crystal	system	theory	remark	magnetic moment of the Mn solute [μB]
Mn substituting for Cu at the (211) twin boundary in θ-CuAl2	1.36 solute atoms/nm²	r²SCAN	may include another fault beside the boundary; the functionals differ on the solute's moment	2.74
Mn at the Σ9 (221)[1-10] symmetric tilt grain boundary in fcc Cu	substituting for Cu, 5.21 solute atoms per nm²	DFT-LDA	-	3.34
Mn at the Σ3 (111)[1-10] STGB in bcc Mo	on Mo sites, solute coverage 5.82 atoms/nm²	r²SCAN	the functionals differ on the solute's moment	1.97